- diamond cubic Si (space group No. 227), (Cr$_\text{i}$–B$_\text{Si}$) defect complex, charge +1, spin 2, about Cs symmetry, nucleus: Si with 4 Si at 2.36 to 2.42 Å and 1 Cr at 2.82 Å, 2.82 Å from the atom with the most spin, mean of 2 alike: DD-PBE0 on HSE06 geometries (remark: the isotropic part lacks core polarization) isotropic hyperfine interaction with the ²⁹Si nucleus -2.48 MHz, ²⁹Si anisotropic hyperfine parameter b (with A∥ = a + 2b) -1.73 MHz